First-principles data

Calculations on CaGaAlSe4 in I-4 with r2SCAN meta-GGA yield a net magnetization of 0.0 Bohr magnetons per atom. Calculations on rock-salt DyP with r2SCAN+rVV10 (remark: 4f moments left out) yield a net magnetization of 0.0 Bohr magnetons per atom.